Computed values

Compound & Space group & System & Method & Result \\
\hline
ZnGa2Te4 & R-3m & - & rVV10 & DOS near E$_{F}$ (about ±0.2 eV) 0.212 states/eV per atom \\
Ru$_{2}$CuNi & Pmm2, orthorhombic & on the lattice of Ru2PtNi & rSCAN & DOS near E$_{F}$ (about ±0.2 eV) 0.990 states/eV per atom; mean magnitude of the group velocity on the Fermi surface 3.311 10⁵ m/s \\
RbBC & P6$_{3}$/mmc, hexagonal & - & PBEsol & DOS near E$_{F}$ (about ±0.2 eV) 0.075 states/eV per atom; Voigt–Reuss–Hill shear modulus 97.26 GPa; Hill Young's modulus E$_{H}$ 230.6 GPa; elastic stiffness c11 380.2 GPa; elastic stiffness c12 74.04 GPa; elastic stiffness c13 -2.18 GPa \\
Al$_{2}$B$_{2}$N$_{2}$SbAs & Cm, monoclinic & - & MS0 & DOS near E$_{F}$ (about ±0.2 eV) 0.022 states/eV per atom \\
Ta$_{4}$W & R$\bar{3}$m, rhombohedral & - & OFR2 & DOS near E$_{F}$ (about ±0.2 eV) 1.042 states/eV per atom \\
Co$_{4}$PtNi & P6/mmm, hexagonal & - & r²SCAN & DOS near E$_{F}$ (about ±0.2 eV) 0.717 states/eV per atom; spin polarization P close to the Fermi level -63.39 %; max. atomic spin moment m$_{s}$ 2.103 Bohr magnetons \\
MgRuIrGa & F$\bar{4}$3m, cubic & on the lattice of MgRuIrSn & LDA & DOS near E$_{F}$ (about ±0.2 eV) 0.953 states/eV per atom; mean magnitude of the group velocity on the Fermi surface 4.567 10⁵ m/s \\
PdNi$_{2}$Ge$_{4}$ & R$\bar{3}$m, rhombohedral & +1.5% biaxial strain in the (0001) plane & r²SCAN+rVV10 & DOS near E$_{F}$ (about ±0.2 eV) 0.314 states/eV per atom; strain-induced change in total energy 5.638 meV/atom; mean biaxial stress (tension positive) 3.941 GPa \\
Zr$_{3}$ON & R$\bar{3}$, rhombohedral & - & LDA & DOS near E$_{F}$ (about ±0.2 eV) 0.497 states/eV per atom \\
TiIrCuAl & F$\bar{4}$3m, cubic & - & AM05 & DOS near E$_{F}$ (about ±0.2 eV) 0.841 states/eV per atom; mean magnitude of the group velocity on the Fermi surface 2.707 10⁵ m/s \\
CdPtSn2O6 & Cmmm & at 1.5 GPa & r²SCAN & DOS near E$_{F}$ (about ±0.2 eV) 0.060 states/eV per atom \\
HfFeIrIn & F$\bar{4}$3m, cubic & +2.4% biaxial strain in the (110) plane, other dimensions held & PBEsol & DOS near E$_{F}$ (about ±0.2 eV) 0.308 states/eV per atom; mean magnitude of the group velocity on the Fermi surface 2.281 10⁵ m/s; strain-induced change in total energy 24.98 meV/atom; mean biaxial stress (tension positive) 9.961 GPa \\